r²SCAN gives the (011) surface plane of orthorhombic ZnSiAsP [I212121] (terminated by half a plane of As over Zn) an outward relaxation of surface As atoms relative to the slab center of -0.23 Å.
HSE gives a defect pair of carbon substituting for oxygen and nitrogen substituting for oxygen in monoclinic ZrO2 [P21/c] (remark: a level of C_O–N_O may be missing) a pair binding energy (EF = Ev + Eg/2, energy cost of separating the pair) of 2.98 eV, a pair binding energy (n-type limit, EF = Ec, energy cost of separating the pair) of -0.40 eV and a pair binding energy (neutral defects, energy cost of separating the pair) of 3.03 eV.
r²SCAN with HSE06 band edges gives O on N's site in CdGeN2 [I-42d] (in equilibrium with the phases into which the crystal would decompose) a defect formation energy E^f for a mid-gap Fermi level of -0.62 eV.
r²SCAN predicts that tetragonal CaNi2As2 [I4/mmm] has an atomic volume of 16.3 Å3/atom.
HSE predicts that the (100) surface plane of monoclinic LaV(PO4)2 [C2] (terminated by O over O, from the bulk band edges) has an E_vac − E_CBM of 4.97 eV.
r²SCAN+rVV10 gives a dilute Sr impurity in orthorhombic Y5In2Bi2 [Cmce] (remark: it replaces Y; with a chemical potential of -0.63 eV for the replaced atom) a ΔH_sol (elemental solute reference) of -0.48 eV.
r²SCAN with HSE06 band edges predicts that O vacancy in BaAu2O4 [I41/a] (in equilibrium with the phases into which the crystal would decompose) has a formation energy in the 0 charge state with the Fermi level at the valence band maximum of 1.36 eV, a formation energy in the -1 charge state with the Fermi level at the valence band maximum of 3.60 eV and a formation energy in the -2 charge state with the Fermi level at the valence band maximum of 6.45 eV.
r²SCAN predicts that the (001) surface of YbCu [Pnma] (ending in YbCu over YbCu) has a surface energy of 1.03 J/m2.
r²SCAN predicts that the (001) surface plane of orthorhombic FeGaAl [Pmmm] (terminated by half a plane of Al over FeGa) has a surface energy of 1.53 J/m2.
r²SCAN+U gives rhombohedral CoZrF6 a NN Zr–F separation of 2.02 Å and a NN Co–F separation of 2.03 Å.
r²SCAN with HSE06 band edges predicts that Pm on Sr's site in SrGaTaO5 [C2/c] (in the growth that favours it most) (remark: further charges may be stable) has a formation energy in the +1 charge state with the Fermi level at the valence band maximum of -3.34 eV and a formation energy in the 0 charge state with the Fermi level at the valence band maximum of 1.45 eV.
HSE predicts that a defect pair of a substitutional arsenic dopant and a substitutional oxygen dopant in cubic diamond (C) has a pair binding energy ((As_C–O_C)^2+ from As_C^+ + O_C^+, energy cost of separating the pair) of -0.12 eV and a pair binding energy ((As_C–O_C)^+ from As_C^+ + O_C^0, energy cost of separating the pair) of 1.53 eV.
r²SCAN with HSE06 band edges gives C on Bi's site in Zr2Pt2GaBi [I-42d] (in the growth that favours it most) a formation energy in the +1 charge state with the Fermi level at the valence band maximum of 5.85 eV, a formation energy in the 0 charge state with the Fermi level at the valence band maximum of 5.82 eV and a formation energy in the -1 charge state with the Fermi level at the valence band maximum of 5.86 eV.
r²SCAN+rVV10 gives the (011) surface plane of orthorhombic KU2Se6 [Immm] (terminated by Se over U) an outward relaxation of surface Se atoms relative to the slab center of -0.14 Å.
HSE predicts that a defect pair of lanthanum substituting for aluminum and yttrium substituting for aluminum in α-Al2O3 [R-3c] (remark: some electrons of La_Al–Y_Al(-2) may be the host's own; shallow levels aren't counted) has a lowest stable charge state q_min of -2 e.
r²SCAN+rVV10 predicts that the Pt_Sb + Sb_Pt antisite pair in hexagonal BaPtSb [P-6m2] (charge: 0) has a defect formation energy E_form of a closely spaced antisite pair of 1.37 eV.
r²SCAN with HSE06 band edges predicts that the cobalt interstitial in anatase (TiO2) (remark: further charges may be stable) has a ZPL energy for hole capture by the +2 charge state of 2.11 eV, an E_rel (h⁺ capture at q = +2) of 1.13 eV, a mean phonon energy Eph for capture of a hole by the +2 charge state of 60 meV, a Huang–Rhys factor (lower bound) for hole capture in the +2 charge state of 18.9, a classical energy barrier for hole capture by multiphonon emission at charge +2 of 0.21 eV and an emission maximum assuming radiative hole capture by a center of charge +2 of 0.98 eV.
r²SCAN gives a random alloy of Zn0.125Cu0.875WO4 [P2/c] (remark: The cell didn't keep the structure that is given, since it was strained by 7%, so its values are those of a distorted form) an enthalpy of formation of -1.83 eV per atom.
r²SCAN with HSE06 band edges predicts that promethium substituting for sodium in orthorhombic NaW2O5(AsO4) [P212121] (in the growth that favours it most) (remark: further charges may be stable) has a formation energy in the +2 charge state with the Fermi level at the valence band maximum of -4.35 eV.
DD-RSH-CAM predicts that the hydrogen interstitial in orthorhombic perovskite LaTmO3 (remark: further charges may be stable; 4f levels left out) has a trap level Et − Ev (+/-) of 4.69 eV and a trap depth Ec − Et (+/-) of 3.06 eV.
r²SCAN gives the (0001) surface of Fe7Al2 [P-3m1] (ending in half a plane of Fe over Fe and Fe and, on the other side, ending in half a plane of Fe over Al) a γ_avg of 2.52 J/m2 and an azimuthally averaged mean surface stress (tensile > 0) of 1.6 N/m.
HSE predicts that a defect pair of carbon substituting for oxygen and a missing oxygen atom in beta-Ga2O3 [C2/m] has a metastable trap level Et − Ev (0/-) of 3.88 eV, a metastable trap depth Ec − Et (0/-) of 0.30 eV, a metastable trap level Et − Ev (-/2-) of 3.58 eV and a metastable trap depth Ec − Et (-/2-) of 0.60 eV.
r²SCAN+rVV10 with HSE06 band edges gives Se vacancy in MgZnSe2 [Pna21] (site 4a at 0.09 0.13 0.38, in the growth that favours it most) a defect formation energy E^f for a mid-gap Fermi level of 2.32 eV.
r²SCAN gives a neutral missing tungsten atom in NbO-type WN (W-rich) an E_f of 4.18 eV.